{"formula": "interphase-boundary diffusion of Pt along coincidence-matched Ru(0001)/Ti-terminated TiN(111)", "case": "matched at 16:13 surface cells, rotated by 13.9°, TiN strained by 0.3% and 0.3%", "xc": "PBEsol", "remark": "the same calculation in r2SCAN missed its lab check; an idealized interface", "substitutional platinum energy relative to the most stable platinum state there [eV]": 0.00, "energy of the Pt–vacancy complex on Ru sites above the most stable Pt configuration there [eV]": 1.74}